Calculations on Ba2YZrO6 (space group C2/m) (under biaxial strain of +2.25% in the (010) plane) with MACE-MPA-0 (machine-learned potential) yield an energy relative to the unstrained cell of 9.173 meV/atom and a mean in-plane stress, positive in tension of 3.867 GPa. With EAM (force field), we obtain for L10 CoPt (space group P4/mmm) (+1% uniaxial strain along [001]) an energy relative to the unstrained cell of 0.358 meV/atom and a uniaxial stress, positive in tension of 0.913 GPa. Calculations on Cu2SiSe3 (space group Cc) (under biaxial strain of +1.5% in the (010) plane) with DFT (PBEsol) yield an energy relative to the unstrained cell of 3.524 meV/atom and a mean in-plane stress, positive in tension of 1.877 GPa. With PET-OMat-S (machine-learned potential), we obtain for IrSi (iridium monosilicide) (space group P2_1/c) (under biaxial strain of -1.2% in the (001) plane) an energy relative to the unstrained cell of 3.939 meV/atom and a mean in-plane stress, positive in tension of -3.676 GPa. Calculations on PdPtNi4B2 (space group Amm2) (+1.6% biaxial strain in the (001) plane) with PET-OMat-S (machine-learned potential) yield an energy relative to the unstrained cell of 3.539 meV/atom and a mean in-plane stress, positive in tension of 3.447 GPa. With DFT (r2SCAN), we obtain for RhCu2Al4 (space group Cmmm) (+1% biaxial strain in the (001) plane) (remark: doubtful) an energy relative to the unstrained cell of 2.337 meV/atom. Calculations on SrMg3PbN4 (space group Cm) ([001] axis strained by +3%, remaining dimensions unchanged) with DFT (PBEsol) yield an energy relative to the unstrained cell of 5.743 meV/atom and a uniaxial stress, positive in tension of 4.244 GPa. Calculations on BaSrCo4P8 (space group P4/mmm) (under biaxial strain of +1% in the (001) plane) with DFT (LDA) (remark: doubtful) yield an energy relative to the unstrained cell of 2.330 meV/atom. Calculations on BaGe3O4 (space group P-62c) (under biaxial strain of +0.8% in the (10-10) plane) with PET-OMat-S (machine-learned potential) yield an energy relative to the unstrained cell of 1.034 meV/atom and a mean in-plane stress, positive in tension of 0.647 GPa. Calculations on CsCuAs (space group C2/m) (-1% biaxial strain in the (100) plane) with hybrid DFT (HSE06) (remark: doubtful: the k-mesh, or the interpolation on it, may be too coarse) yield an energy relative to the unstrained cell of 1.352 meV/atom and a mean in-plane stress, positive in tension of -0.658 GPa. With DFT (r2SCAN), we obtain for CaSb (space group P6_3/mmc) (under biaxial strain of +4.5% in the (0001) plane) (remark: doubtful: the k-mesh, or the interpolation on it, may be too coarse) an energy relative to the unstrained cell of 30.48 meV/atom and a mean in-plane stress, positive in tension of 3.013 GPa. Calculations on SrMgAg2In2 (space group P-3m1) (+1% biaxial strain in the (0001) plane, other dimensions held) with PET-OMat-S (machine-learned potential) yield an energy relative to the unstrained cell of 2.009 meV/atom and a mean in-plane stress, positive in tension of 1.230 GPa.